When Fe5Co3NiPd (Cm) (+1.5% uniaxial strain along [010], other dimensions held) is calculated with PBEsol, the total magnetic moment per atom is 1.99 μB per atom. We ran PBEsol on PuRh₂Si₂ (No. 139) (+2% (100) biaxial strain) (remark: not the ground state) and found that its lattice parameter c is 10.27 angstrom, its mass density is 10.27 g cm⁻³, its average nearest-neighbor distance ⟨d_NN⟩ is 2.515 angstrom, its shortest Si nearest-neighbour distance is 2.372 angstrom, its maximum distance from Si to its first-shell neighbors is 2.501 angstrom and its strain component in the direction normal to (100) is -1.790 %. When Y4FeRuCo2 (Pm) (+1.5% biaxial strain in the (010) plane) is calculated with PBEsol, the a is 5.511 angstrom, the lattice constant b is 3.833 angstrom, the lattice parameter c is 8.096 angstrom, the mass density is 6.387 g cm⁻³, the average nearest-neighbor distance ⟨d_NN⟩ is 2.564 angstrom and the shortest Fe nearest-neighbour distance is 2.190 angstrom. We ran WC on GeHfO₄ (No. 65) ((100) biaxial strain, ε_∥ = -3.6%, ε_⊥ = 0) and found that its E(ε) − E(0) is 55.70 meV atom⁻¹ and its direction-averaged in-plane stress σ_ip (positive for tension) is -24.46 GPa. We ran PBEsol on CrN₄Nb₂Ti (No. 160) and found that its volume is 9.7 Å³/atom. We ran PBEsol+DMFT on WC-type NNb (applied [11-20]–[1-100] shear of +1.5%) and found that its largest paramagnetic-state d-shell local moment at long times is 0.059 μB and its maximum equal-time d-shell moment is 1.567 μB. When a 2D form of CrSe₂ is calculated with LDA (remark: not the ground state), the density of states N(E) averaged over approximately E_F ± 0.2 eV is 1.158 states/eV per atom, the spin polarisation near the Fermi level is 68.86 % and the maximum local spin moment is 1.952 μB. We ran r²SCAN on Lu₆O₁₂Ta (No. 148) (remark: doubtful: it includes the strain energy of another functional's geometry) and found that its enthalpy of formation is -3.67 eV atom⁻¹.